Calculated properties

We ran r2SCAN+rVV10 on a single Mo adatom on 1 ML pseudomorphic Pt/W(110) (remark: functionals disagree on its spin; the added element's arrangement is assumed) and found that its distance to the nearest Pt atom (at the easiest hop's saddle) is 2.58 Å, its height above the clean surface's outermost atom (at the easiest hop's saddle) is 2.19 Å, its Bader charge (at the easiest hop's saddle) is 0.59 e and its magnitude of its Hirshfeld spin moment (at the easiest hop's saddle) is 3.87 μB. We ran optB88-vdW//rev-vdW-DF2 on the reaction H2* + O* → OH* + H* on Ru(10-11) (remark: the same calculation in rev-vdW-DF2 missed its lab check) and found that its activation barrier from the separately adsorbed reactants is 1.03 eV. When CH3Br adspecies on the Si termination of NbSi2(10-12) is calculated with rev-vdW-DF2, the zero-point energy change on adsorption is 0.02 eV, the net Bader charge on the adsorbate is 0.00 e, the work function change on adsorption (one adsorbate per 1.53 nm²) is -0.52 eV and the highest harmonic wavenumber of the adsorbate is 3102 cm-1. We ran HISS + one-dimensional multiphonon theory with HSE06 coupling on Zr at an interstitial site (Zr_i) in diamond cubic Si (Fd-3m) (total magnetization (μB): 3 for q = +1, 2 for q = 0) (remark: the spin is unsure; from an extrapolated curve; other routes probably dominate; such values missed their lab check badly, and real capture can be far faster) and found that its direct multiphonon capture cross-section at 300 K (electron capture at charge +1) is 7.4e-15 cm². When SiClF3 adspecies on the Si termination of Mo5Si3(110) is calculated with detailed balance with unit sticking on r2SCAN+rVV10//rev-vdW-DF2 (remark: the same calculation in rev-vdW-DF2 missed its lab check on binding energies), the log10 of the desorption rate constant in s⁻¹ (200 °C) is 12.9, the log10 of the desorption rate constant in s⁻¹ (300 °C) is 13.3 and the log10 of the desorption rate constant in s⁻¹ (400 °C) is 13.5. We ran HSE06 hybrid DFT on O vacancy near the amorphous ZrO2/amorphous SiO2 interface (5.6 Å from interface 1 on the amorphous ZrO2 side, bonded to 3 Zr atoms, E_F at the valence-band top of amorphous ZrO2, relative to molecular O2) (remark: one site in one model; a lower structure may be missing; not checked against measurements) and found that its formation energy (charge +2) is -2.38 eV. We ran r2SCAN+rVV10 on AlMe2Cl adsorbed on fluorinated monoclinic HfO2(001), with 7.6 bridging F per nm² (intact molecule, surface coverage 0.95 nm^-2) (remark: not checked against measurements; one of several forms of this termination; counts from the monomer, though the vapour can be largely dimers; the surface is metastable, as it has a lower form) and found that its adsorption energy (negative if bound) is -2.15 eV. When CH3COOH adsorbed on clean MgO(100) (intact molecule, surface coverage 0.71 nm^-2) is calculated with ωB97M-V//r2SCAN+rVV10 (remark: at best metastable, as a reacted form is lower in r2SCAN+rVV10), the adsorption energy (negative if bound) is -0.61 eV.